DFT results

Within r2SCAN+SOC, a neutral Ba-on-Ti antisite in Ba2Ti2O5 (P4/mmm) (36-atom cell) is found to have a N(E) within ~0.4 eV of EF of 0.325 states/eV per atom.
Within BEEF-vdW, the AgCu5 (010) surface (Cmmm) (d_slab = 16.4 Å) (remark: doubtful: it includes the strain energy of another functional's geometry) is found to have a surface energy σ of 1.47 J m-2.
Within r²SCAN, neutral interstitial hydrogen (H_i) in V13Cr3 (Amm2) (32-atom host supercell) is found to have a N(E) within ~0.4 eV of EF of 1.263 states/eV per atom.
Within r²SCAN, the MgPt2Zn2Ga2 (11-20) surface (R-3m) (d_slab = 8.6 Å) is found to have a N(E) within ~0.2 eV of EF of 0.341 states/eV per atom.
Within SCAN, PbIn2O4 (Fd-3m) is found to have a calculated energy band gap of 2.45 eV.
the Mn2HfWO8 (010) surface (Cmmm) (d_slab = 3.5 Å) was studied in r2SCAN+rVV10 (remark: not the ground state), where its calculated energy band gap equals 1.38 eV.
the ZrNH (110) surface (F-43m) (d_slab = 3.5 Å) was studied in GGA-PBEsol, where its surface energy σ equals 1.21 J m-2.
Sn6SiGe3 (Imm2) was studied in PET-OMAD-S (machine-learned potential), where its formation energy from the elements equals 0.07 eV per atom.
Within HSE, TiTa2Mo6 (P-31m) (remark: doubtful: it includes the strain energy of another functional's geometry) is found to have a formation energy from the elements of -0.11 eV per atom.
the Sr2Ag2Ge (100) surface (C2/c) (d_slab = 9.8 Å) was studied in LDA, where its workfunction equals 2.58 eV.
Within HSE, aluminum replacing magnesium (AlMg) (next to 12 Mg) in Mg14CuBi (P-6m2) (with 2.38% aluminum) is found to have a N(E) within ~0.4 eV of EF of 0.325 states/eV per atom.
Within MACE-MPA-0 (machine-learned potential), gallium tantalate (Pbcn) is found to have a B0 of 217 GPa.